Q: What does DFT (r2SCAN) give for B1 aluminum nitride ([110]–[001] shear strain: +3.6%)?
A: The strain-induced change in total energy is 11.29 meV/atom and the shearing stress (τ) is 12.23 GPa.

Q: What does HISS give for VCo3Al2 in P4/mmm (+1.2% uniaxial strain along [001]) (remark: doubtful)?
A: The strain-induced change in total energy is 0.077 meV/atom and the longitudinal stress in uniaxial tension (+) or compression (−) is 0.492 GPa.

Task: estimate the PET-MAD-S 1.6 (machine-learned potential) result for ilmenite-type zinc metastannate in No. 148 (under uniaxial strain of +3.6% in the [0001] direction).
Answer: strain-induced change in total energy 8.193 meV/atom and longitudinal stress in uniaxial tension (+) or compression (−) 6.436 GPa

Q: What does MACE-MPA-0 (machine-learned potential) give for Tl2VF6 in No. 225 (under uniaxial strain of +1.6% in the [111] direction)?
A: The strain-induced change in total energy is 0.206 meV/atom and the longitudinal stress in uniaxial tension (+) or compression (−) is 0.170 GPa.